zeta′-Au5Sn, -1.5% (0001) biaxial strain
functional: DFT (PBEsol)
remark: doubtful: the k-mesh, or the interpolation on it, may be too coarse
density of states within about 0.2 eV of the Fermi level: 0.255 states/eV per atom
energy relative to the unstrained cell: 5.454 meV/atom

Nb2Cr3Mo4 (P-3m1)
functional: hybrid DFT (HSE06)
density of states within about 0.2 eV of the Fermi level: 0.443 states/eV per atom

Pd6SbTe2 (I4mm), +0.5% (001) biaxial strain
functional: MS-PBEl
density of states within about 0.2 eV of the Fermi level: 0.491 states/eV per atom

HfInSn (Cmcm)
functional: DFT (PBEsol)
density of states within about 0.2 eV of the Fermi level: 0.481 states/eV per atom

Hf3NiRh2 (P4/mmm)
functional: DFT (PBEsol)
density of states within about 0.2 eV of the Fermi level: 0.901 states/eV per atom

Nb5As (Cmmm)
functional: DFT (r2SCAN)
density of states within about 0.2 eV of the Fermi level: 0.723 states/eV per atom

Sn4CdS4Te (I4/m)
functional: DFT (LDA)
density of states within about 0.2 eV of the Fermi level: 0.068 states/eV per atom

Hf3SSeTe4 (P3m1), at 2 gigapascals
functional: MN15-L
density of states within about 0.2 eV of the Fermi level: 0.185 states/eV per atom

PtCu6Al (P-6m2), at the lattice parameters of PtCu6In
functional: WC
remark: doubtful
density of states within about 0.2 eV of the Fermi level: 0.350 states/eV per atom

Pd2Pt6In (Imm2), +2.25% biaxial strain in the (100) plane
functional: optB88-vdW
density of states within about 0.2 eV of the Fermi level: 1.015 states/eV per atom

Mn2C (I4/mcm)
functional: DFT (PBEsol)
density of states within about 0.2 eV of the Fermi level: 0.991 states/eV per atom
spin polarisation near the Fermi level: -7.48 %
largest spin moment on one atom: 0.286 μB

Ag5Tl3 (C2/m)
functional: SG4
remark: doubtful: the cells may differ in a second way, such as a distortion that only some of them made, so their differences needn't come from the stated change
density of states within about 0.2 eV of the Fermi level: 0.274 states/eV per atom

RuCo4Si5 (Cmmm)
functional: MVS
density of states within about 0.2 eV of the Fermi level: 0.431 states/eV per atom
spin polarisation near the Fermi level: -25.04 %
largest spin moment on one atom: 0.874 μB

NaLi2WF6 (R-3)
functional: r2SCAN+rVV10
remark: doubtful: the average over energy may be far from the value at the Fermi level itself, and can even change the other way
density of states within about 0.2 eV of the Fermi level: 1.621 states/eV per atom

TaRu (P4/mmm), +1% biaxial strain in the (100) plane, other dimensions held
functional: TPSS
density of states within about 0.2 eV of the Fermi level: 1.019 states/eV per atom
mean Fermi velocity: 4.773 10⁵ m/s
energy relative to the unstrained cell: 5.381 meV/atom
mean in-plane stress, positive in tension: 5.736 GPa

ZnAg3 (Pm-3m)
functional: MS-PBEl
density of states within about 0.2 eV of the Fermi level: 0.264 states/eV per atom
mean Fermi velocity: 12.01 10⁵ m/s

Fe3Co3Pt2Ni2 (P4mm)
functional: DFT (PBEsol)
density of states within about 0.2 eV of the Fermi level: 0.944 states/eV per atom
spin polarisation near the Fermi level: -54.12 %
largest spin moment on one atom: 2.747 μB

aluminium (Al) (Ia-3)
functional: DFT (r2SCAN)
density of states within about 0.2 eV of the Fermi level: 0.637 states/eV per atom

manganese monoboride (MnB) (Cmcm), under biaxial strain of +3% in the (001) plane, other dimensions fixed
functional: hybrid DFT (HSE06)
density of states within about 0.2 eV of the Fermi level: 0.269 states/eV per atom
spin polarisation near the Fermi level: -17.92 %
largest spin moment on one atom: 2.858 μB

Ag2Cu5 (I4/mmm), started as I4/mmm
functional: hybrid DFT (HSE06)
density of states within about 0.2 eV of the Fermi level: 0.234 states/eV per atom

Sc2SnO (P63/mmc)
functional: WC
density of states within about 0.2 eV of the Fermi level: 0.478 states/eV per atom

WAs (Pnma)
functional: DFT (PBEsol)
density of states within about 0.2 eV of the Fermi level: 0.449 states/eV per atom
shear modulus (Hill average): 89.03 GPa
Young's modulus (Hill average): 233.3 GPa
Poisson's ratio (Hill average): 0.310
longitudinal speed of sound in a polycrystal: 4.907 km/s
transverse speed of sound in a polycrystal: 2.575 km/s

ordered Hf0.5Ti0.5Se1.5Te0.5 (Cm)
functional: DFT (LDA)
density of states within about 0.2 eV of the Fermi level: 0.259 states/eV per atom

Na5CuN2 (I4/mmm), at 4 GPa
functional: vdW-DF-C09
density of states within about 0.2 eV of the Fermi level: 0.356 states/eV per atom

Ag5Cu3 (I4mm), -3% uniaxial strain along [100]
functional: hybrid DFT (HSE06)
density of states within about 0.2 eV of the Fermi level: 0.224 states/eV per atom
energy relative to the unstrained cell: 2.585 meV/atom
uniaxial stress, positive in tension: -1.116 GPa

Ni4ZnGaN2 (P-6m2)
functional: r2SCAN+rVV10
density of states within about 0.2 eV of the Fermi level: 0.674 states/eV per atom

Cu2CrCl6 (R3)
functional: DFT (LDA)
density of states within about 0.2 eV of the Fermi level: 0.765 states/eV per atom
spin polarisation near the Fermi level: 91.53 %
largest spin moment on one atom: 2.314 μB

La3O (P6322)
functional: optPBE-vdW
density of states within about 0.2 eV of the Fermi level: 1.273 states/eV per atom

SrWF6 (Fm-3m)
functional: DFT (r2SCAN)
density of states within about 0.2 eV of the Fermi level: 1.945 states/eV per atom
shear modulus (Hill average): 17.49 GPa
Young's modulus (Hill average): 47.28 GPa
elastic constant C11: 141.4 GPa
elastic constant C12: 9.07 GPa
elastic constant C44: 3.86 GPa

Ca2Fe2Pb2C (C2/m), -3% (001) biaxial strain
functional: DFT (r2SCAN)
density of states within about 0.2 eV of the Fermi level: 0.532 states/eV per atom
energy relative to the unstrained cell: 12.52 meV/atom
mean in-plane stress, positive in tension: -3.215 GPa

RuPt (P4/mmm), shear strain of +1.12% between the [001] and [100] directions
functional: DFT (LDA)
density of states within about 0.2 eV of the Fermi level: 1.297 states/eV per atom
mean Fermi velocity: 4.978 10⁵ m/s
energy relative to the unstrained cell: 1.245 meV/atom
shear stress: 2.521 GPa

Pd4AuCuSn2 (Pmmm)
functional: DFT (r2SCAN)
density of states within about 0.2 eV of the Fermi level: 0.550 states/eV per atom